First-principles data

BEEF-vdW gives the Co1 Ni2 Pt2(11-20) surface in R3m (t_film = 9.2 Å) an electronic density of states near the Fermi level (within about 0.2 eV) of 1.406 states/eV per atom, a spin polarisation of the electronic states near the Fermi level of -59.77 % and a maximum atom-resolved spin moment of 1.988 μB.
hybrid DFT (HSE06) gives the As2 N1 Ni2 Sr2(010) surface in C2/m (t_film = 5.9 Å) an electronic density of states near the Fermi level (within about 0.2 eV) of 0.407 states/eV per atom.
DFT (PBEsol) predicts that Mn2Rh3Sb in P-3m1 has an electronic density of states near the Fermi level (within about 0.2 eV) of 0.615 states/eV per atom, a spin polarisation of the electronic states near the Fermi level of -3.40 % and a maximum atom-resolved spin moment of 3.804 μB.
r2SCAN+SOC gives Pr1 Te2 Tl1 in R-3m an electronic density of states near the Fermi level (within about 0.2 eV) of 1.290 states/eV per atom, a maximum atom-resolved spin moment of 2.004 μB and a maximum absolute site-resolved orbital moment m_orb of 0.506 μB.
DFT (PBEsol) predicts that a (001) film of Hf2Ta3 (about 9 Å thick ({433} on the underlying cubic axes), with Zr for the outermost Hf) has an electronic density of states near the Fermi level (within about 0.2 eV) of 1.195 states/eV per atom.
DFT (LDA) predicts that Al1 Rh3 in I4/mmm has an electronic density of states near the Fermi level (within about 0.2 eV) of 0.888 states/eV per atom and a mean carrier speed at the Fermi energy of 2.144 10⁵ m/s.
TASK gives the Ag1 Ge2 Hf1(100) surface in P4/nmm (t_film = 3.8 Å) an electronic density of states near the Fermi level (within about 0.2 eV) of 0.428 states/eV per atom.
DFT (r2SCAN) gives the Cu1 Rh1(001) surface in I4_1/amd (t_film = 11.1 Å) an electronic density of states near the Fermi level (within about 0.2 eV) of 1.419 states/eV per atom.
hybrid DFT (HSE06) predicts that the Pd2 Y3(100) surface in P4/mbm (t_film = 11.5 Å) has an electronic density of states near the Fermi level (within about 0.2 eV) of 0.782 states/eV per atom.
DFT (PBEsol) gives the Ti1 W2(001) surface in I4/mmm (t_film = 9.5 Å) an electronic density of states near the Fermi level (within about 0.2 eV) of 1.683 states/eV per atom.
hybrid DFT (HSE06) gives the tetragonal Ba2CaReO6(100) surface (t_film = 11.8 Å) an electronic density of states near the Fermi level (within about 0.2 eV) of 0.360 states/eV per atom.
DFT (r2SCAN) gives the (010) surface of FeGaGe in Fddd (6.4 Å film) an electronic density of states near the Fermi level (within about 0.2 eV) of 0.423 states/eV per atom, a spin polarisation of the electronic states near the Fermi level of -34.20 % and a maximum atom-resolved spin moment of 2.594 μB.
DFT (r2SCAN) gives the (110) surface of Mg3Sc4Al in P4/mmm (12.3 Å film) an electronic density of states near the Fermi level (within about 0.2 eV) of 1.129 states/eV per atom.
DFT (LDA) predicts that the Cu1 Ga1 Hf1 Pd1(110) surface in F-43m (t_film = 8.8 Å) has an electronic density of states near the Fermi level (within about 0.2 eV) of 0.610 states/eV per atom.
DFT (PBEsol) predicts that a (10-10) surface slab of Au1 Cu1 Pd2 Sn4 (t ≈ 11 Å, outermost Sn atoms replaced with Pb) has an electronic density of states near the Fermi level (within about 0.2 eV) of 0.487 states/eV per atom.
DFT (r2SCAN) predicts that the Mo1 Ta3 W2(110) surface in P4/mmm (t_film = 4.5 Å) has an electronic density of states near the Fermi level (within about 0.2 eV) of 1.232 states/eV per atom.
SG4 predicts that the In2 Mg1 Ru1(110) surface in Cmcm (t_film = 9.7 Å) has an electronic density of states near the Fermi level (within about 0.2 eV) of 0.675 states/eV per atom.
DFT (PBEsol) gives the Ru1 Ti3(110) surface in P4/mmm (t_film = 4.3 Å) an electronic density of states near the Fermi level (within about 0.2 eV) of 1.359 states/eV per atom.
DFT (LDA) gives the La1 N1 Ni1 Si1(100) surface in P4/nmm (t_film = 5.7 Å) an electronic density of states near the Fermi level (within about 0.2 eV) of 0.462 states/eV per atom.
hybrid DFT (HSE06) predicts that a (10-10) film of CoPt (about 9 Å thick) has an electronic density of states near the Fermi level (within about 0.2 eV) of 0.367 states/eV per atom, a spin polarisation of the electronic states near the Fermi level of -23.47 % and a maximum atom-resolved spin moment of 2.262 μB.
hybrid DFT (HSE06) predicts that a (010) surface slab of Al1 Ir1 La1 (thickness ≈ 8 Å, indices referred to the ordered cell, Sb substituted for the outermost Al) has an electronic density of states near the Fermi level (within about 0.2 eV) of 0.381 states/eV per atom.
hybrid DFT (HSE06) predicts that the (100) surface of HfIr2In in I4/mmm (6.4 Å film) has an electronic density of states near the Fermi level (within about 0.2 eV) of 0.567 states/eV per atom.
DFT (PBEsol) predicts that the Co1 Cu1 Sn6(10-10) surface in R-3 (t_film = 5.3 Å) has an electronic density of states near the Fermi level (within about 0.2 eV) of 0.746 states/eV per atom.
hybrid DFT (HSE06) gives the Au1 Mg1 Y2(110) surface in P4/mmm (t_film = 10.4 Å) an electronic density of states near the Fermi level (within about 0.2 eV) of 0.636 states/eV per atom.